Simulation summary

Calculations on AlInO$_{3}$ in #155 with DFT-r2SCAN yield a volume of 10.5 Å^3/atom. With DFT-r2SCAN, we obtain for Ba$_{3}$CsGe$_{4}$ in #59 a G-modulus of 16 GPa and a Young's modulus of elasticity of 39 GPa. Calculations on GeNbVTe$_{4}$ in #4 with r²SCAN+rVV10 yield a calculated density of 6.70 g cm⁻³, an energy relative to the most stable decomposition products of 66 meV/atom and an atomization energy per atom of 4.10 eV per atom. With r²SCAN+rVV10, we obtain for MoSr$_{24}$Si$_{7}$O$_{8}$ in #6 a G-modulus of 35 GPa and a Young's modulus of elasticity of 85 GPa. With DFT-r2SCAN, we obtain for TiScY$_{2}$Ge$_{2}$ in #63 a largest atomic magnetic moment of 1.26 Bohr magnetons, a magnetization of 0.26 T, an abs(P(E$_{F}$)) of 48 % and a min(E$_{non}$-FM) − E$_{FM}$ of 76 meV per magnetic atom. With DFT-r2SCAN, we obtain for Pt2Sn3 in P63/mmc a G-modulus of 35 GPa and a Young's modulus of elasticity of 97 GPa. With DFT (LDA), we obtain for scandium orthoaluminate in #161 a calculated density of 4.22 g cm⁻³ and an energy relative to the most stable decomposition products of 50 meV/atom. In experiments on ScAlO3 (perovskite, Pnma), the density is 4.28 g/cm³. Calculations on Sn$_{3}$MgO$_{7}$ in #2 with DFT-HSE06 yield a net magnetization of 0.00 μB per atom.